According to ωB97M-V//ωB97X-D3(BJ), the gas-phase dissociation Hf(GeH3)(NMe2)3 → Hf(NMe2)3 + GeH3 (remark: not checked against measurements) has a dissociation energy at 0 K of 3.19 eV.
According to r²SCAN, the Mn-decorated (20-21)[1-210] symmetric tilt grain boundary in hcp Ru (solute coverage 1.39 atoms/nm²) (remark: this method missed its lab check) has an E_seg at the most stable site (reference: most stable site in bulk Ru, negative = bound) of -0.41 eV.
At the HSE06 ΔSCF on r²SCAN geometries level, a Zn atom (with a share of the trapped electrons; neighbours O at 2.01 and 2.05 Å; nearest metal Zn at 2.43 Å; 2.66 Å from the defect) at interstitial H (charge -1; as a hydroxyl; nearest metals Ga at 2.5 Å, Zn at 2.6 Å, Ga at 2.7 Å, Zn at 2.7 Å and Zn at 2.7 Å) in amorphous Ga-Zn oxide (Ga:Zn = 1:2) (remark: not checked against measurements; a learned potential made the glass; metals trap two of the electrons, and in HSE06 such forms are almost never as stable as charge +1; without the cell's charged background, about 0.2 eV higher per unit of positive charge) shows a Zn 2p chemical shift in binding energy, referenced to the average of all Zn sites in the defect-free film of -0.30 eV.
At the r²SCAN ΔSCF on r²SCAN+rVV10 geometries level, a C atom (in C2H5Zn; bonded to 3 H and C) of the adsorbed product of the step O-H* + ZnEt2 → O-ZnEt* + C2H6 on OH-terminated amorphous Al2O3 (7.2 OH nm⁻²) (areal coverage of 0.90 per square nanometer) (remark: not checked against measurements; one small patch, and a learned potential made the glass; the surface is metastable, as it has a lower form; the product may have lower forms) shows a ΔBE(C 1s) relative to the C bonded to 3 H and C in gaseous diethylzinc of -0.30 eV, an initial-state part of the C 1s shift (relative to C bonded to 3 H and C in gaseous ZnEt2) of 0.53 eV and a final-state (screening) component of the C 1s core-level shift relative to C bonded to 3 H and one C neighbour in gaseous diethylzinc of -0.83 eV.
According to r²SCAN+rVV10, I-doped 2H-WS2 (P63/mmc) with 1% of S sites substituted (3.7×10²⁰ cm⁻³) (bulk vdW solid, neutral dopant array, undoped-host lattice parameters from r2SCAN+rVV10, site point group 3m) (remark: not checked against measurements) has an average I nearest-neighbor distance of 2.754 Å, an off-site displacement of the iodine atom of 0.43 Å and an average first-nearest-neighbor (1NN) distance at the host site prior to substitution of 2.409 Å.
According to r²SCAN, an O atom (bonded to 3 In and 1 Ga; to 2 In and 1 Ga without the defect; 2.49 Å from the defect) at interstitial H (charge -1; as H on metal; nearest metals Ga at 1.7 Å, In at 2.1 Å, Ga at 2.5 Å, Ga at 3.1 Å and Ga at 3.4 Å) in non-crystalline In-Ga oxide of metal composition In:Ga = 1:2 (remark: such values missed their lab check; a learned potential made the glass; usually not the lowest form at this charge) has a ¹⁷O quadrupole coupling C_Q (eQV_zz/h) of -0.75 MHz and a quadrupolar asymmetry of 0.72.
According to r²SCAN, an In atom (with a share of the trapped electrons; neighbours O at 2.11, 2.18 and 2.21 Å; nearest metal Ga at 2.63 Å; 3.56 Å from the defect) at interstitial H (charge -1; as a hydroxyl; nearest metals Zn at 2.3 Å, Zn at 2.4 Å, Ga at 2.5 Å, Ga at 2.6 Å and Zn at 2.7 Å) in amorphous In-Ga-Zn-O (In:Ga:Zn = 2:3:1) (remark: such values missed their lab check, which had only other elements; a learned potential made the glass; metals trap two of the electrons, and in HSE06 such forms are almost never as stable as charge +1) has a C_Q(¹¹⁵In) of -330 MHz and a quadrupolar asymmetry of 0.46.
According to r²SCAN, an Y_Zr-N_O pair in monoclinic zirconium oxide (net charge +3, oxygen site of coordination number 3, defect symmetry C1) has an average N–O bond length over 2 bonds to the defect N of 1.361 Å and a total magnetic moment (spin contribution) of 1 Bohr magnetons.
At the r²SCAN ΔSCF on r²SCAN+rVV10 geometries level, a surface Ti atom (bonded to 5 N, and to N of the adsorbate; level with the adsorbate-free surface's top heavy atom; one of 4 alike) beside the adsorbed product of the step Sn(NMe2)4 → Sn(NMe2)3* + NMe2* on bare TiN(100) (coverage 0.86 per nm²) (remark: its lab check passed, but had no case like this; the product may have lower forms) shows a Ti 2p3/2 binding energy shift relative to the substrate peak of 0.32 eV, a Ti 2p3/2 initial-state shift vs. the substrate line of 0.43 eV and a ΔBE_final(Ti 2p3/2) vs. substrate peak of -0.11 eV.
According to HSE06, a Si atom (bonded to 4 C at 1.85 to 1.93 Å; 1.8 Å from the defect's centre; 1.4 Å into the 4H-SiC from the interface at the C face (000-1) of 4H-SiC) at a C dangling bond (backed by three Si) (charge 0; spin moment 1 μB; 1.0 Å into the 4H-SiC from the interface at the C face (000-1) of 4H-SiC) in a stack of nitrided SiO2 film on the polar 4H-SiC surfaces (remark: one small model of the interface) has an IAO-derived net atomic charge q(Si) in the ground state of 1.05 e.
At the HSE06 level, a Si vacancy close to the interface between pseudomorphic Si and the underlying Si0.75Ge0.25(001) (depth 7.4 Å in Si (interface 1), site coordinated by 4 Si) (remark: one site in one model; this method missed its lab check) shows a (-1/-2) charge transition level above the Si VBM of 0.93 eV and a thermodynamic transition level (-1/-2), energy below the conduction band minimum of Si of 0.05 eV.
At the HSE06 level, Ba on Hf's site next to a vacancy of O in monoclinic HfO2 (P21/c) (on the O site with 3 Hf neighbours at a mean 2.08 Å, net spin 1 μB at charge +1 and 0 μB at charge 0) (remark: one charge is never the lowest (negative U); such values missed their lab check) shows an accepting-mode phonon energy ħΩ for charge state +1, along the +1/0 configuration coordinate of 29 meV, an energy released on relaxing charge state 0 from the equilibrium geometry of charge state +1 to its own of 1.41 eV, a S (q = 0, from the q = +1 geometry) of 39, an accepting-mode phonon energy ħΩ for charge state 0, along the +1/0 configuration coordinate of 32 meV and a luminescence band width at 0 K for capture of an electron by the defect with charge +1 of 0.59 eV.